Computed values

[r2SCAN] amorphous InGaZnO4 (a-InGaZnO4), In atom (bonded to 4 O; to 5 O without the defect; 2.97 Å from the defect) at interstitial H (charge +1; as a hydroxyl; nearest metals Zn at 2.2 Å, Zn at 2.4 Å, Zn at 2.7 Å, In at 2.7 Å and In at 2.9 Å) (remark: such values missed their lab check, which had only other elements; a learned potential made the glass; the sign means little, as η is near 1): quadrupole coupling C_Q of ¹¹⁵In = 50 MHz, field-gradient asymmetry η = 0.93